Compound  Case  Functional  Remark  ¹⁷O QCC (C_Q) [MHz]
underdense amorphous InGaZnO₄ of density 5.53 g/cm³  O atom (bonded to 1 In, 1 Ga and 1 Zn; to 1 In, 1 Ga and 2 Zn without the defect; 2.74 Å from the defect) at an O vacancy holding one H (charge +1; as H on metal; the missing O was bonded to 3 In and 1 Zn; nearest metals In at 1.8 Å, In at 2.5 Å, In at 2.8 Å, In at 2.9 Å and Zn at 3.0 Å)  HSE06 on r²SCAN geometries  such values missed their lab check; a learned potential made the glass; the sign means little, as η is near 1  4.46